Simulation summary

formula	case	method	remark	result
OH-terminated amorphous SiO2 (4.1 OH nm⁻²)	reaction O-H* + SiH3Cl → O-SiH2Cl* + H2, 1.45 nm² periodic slab model	r2SCAN+rVV10	this method missed its lab check on barriers; one patch of a glass that a learned potential made; the slab has a lower form	ΔE‡ (from the adsorbed state) 1.15 eV; apparent barrier (transition state vs. separated reactants) 0.61 eV
otherwise H-covered Si(110)	reaction Al(CH3)3(g) → Al(CH3)2* + CH3* (dissociative adsorption) at two bonded surface atoms (bare Si and bare Si), 1.25 nm² cell	rev-vdW-DF2//r2SCAN+rVV10	r2SCAN+rVV10 missed its lab check on barriers; a barrierless path may exist; the saddle may be that of another motion	transition-state energy relative to the adsorbed state 0.02 eV; apparent activation energy (TS relative to the separated reactants) -0.73 eV; barrier for the reverse reaction 1.72 eV